Computed values

According to r2SCAN+D3(BJ), an ultrathin sheet of TaMoS2Se2 (space group Pmc2_1) (1 ML) has a cleavage energy of 0.4 J/m2. According to r2SCAN+D3(BJ)+SOC, a sheet of ZnBi2F12 (space group P-1) (1 layer) has a cleavage energy of 0.3 J/m2. At the PET-MAD-S 1.6+D3(BJ) (machine-learned potential) level, an ultrathin sheet of diindium pentatelluride(II) (space group C2/c) (3 layers thick) shows a cleavage energy of 0.3 J/m2. At the optPBE-vdW level, an ultrathin sheet of VTe3 (space group P2_1/m) (2 layers thick) shows a cleavage energy of 0.4 J/m2. According to rVV10, an ultrathin sheet of AgSb2Te4 (space group R-3m) (1 ML) has a cleavage energy of 0.5 J/m2. At the r2SCAN+D3(BJ) level, a sheet of VCl3 (space group P-31m) (2 layers) shows a cleavage energy of 0.2 J/m2. According to r2SCAN+D3(BJ), an ultrathin sheet of 3R-tungsten disulfide (space group R3m) (1 ML) has a cleavage energy of 0.5 J/m2. At the r2SCAN+D3(BJ) level, an ultrathin sheet of hafnium disulfide (HfS2) (space group R-3m) (2 layers thick) shows a cleavage energy of 0.3 J/m2. According to rVV10, a sheet of Nb3WSe8 (space group Cm) (2 layers) has a cleavage energy of 0.5 J/m2. According to r2SCAN+D3(BJ), an ultrathin sheet of SbAt3 (space group R-3) (3 layers thick) has a cleavage energy of 0.2 J/m2. According to rVV10, an ultrathin sheet of PbCdSn2S4 (space group Pm) (1 ML) has a cleavage energy of 0.6 J/m2. At the PET-OMat-S+D3(BJ) (machine-learned potential) level, an ultrathin sheet of Zr2TiS3Se3 (space group Cm) (1 ML) shows a cleavage energy of 0.4 J/m2. According to r2SCAN+D3(BJ), an ultrathin sheet of MgV2Cl6 (space group C2/m) (1 ML) (remark: not the ground state) has a cleavage energy of 0.2 J/m2. According to HSE06+D3, a sheet of HRhS2 (space group Pmn21) (1 layer) has a cleavage energy of 0.3 J/m2. At the rVV10 level, an ultrathin sheet of Ta2NbMo2S10 (space group Cm) (1 ML) shows a cleavage energy of 0.5 J/m2. At the optB88-vdW level, an ultrathin sheet of MoSSe (space group R3m) (1 ML) shows a cleavage energy of 0.4 J/m2.